Calculated properties

Compound	System	Functional	Remark	Magnitude of the ⁷¹Ga quadrupole coupling constant C_Q, averaged over 5 sites where the metal is Ga [MHz]	Smallest absolute ⁷¹Ga NQCC (C_Q) across 5 sites where that atom is Ga [MHz]	Magnitude of the strongest ⁷¹Ga NMR quadrupolar coupling C_Q among 5 such Ga sites [MHz]	Standard deviation (1σ) of the magnitude of the ⁷¹Ga quadrupolar coupling constant C_Q over 5 sites where that atom is Ga [MHz]
a-InGaZnO4 cooled at a rate of 3 × 10¹² K/s	nearest metal to an H on metal at an O vacancy holding two H (charge +2)	HSE06 on r2SCAN geometries	such values missed their lab check; a learned potential made the glass; some sites include a lasting rearrangement of the glass	15.6	8.4	25.0	6.0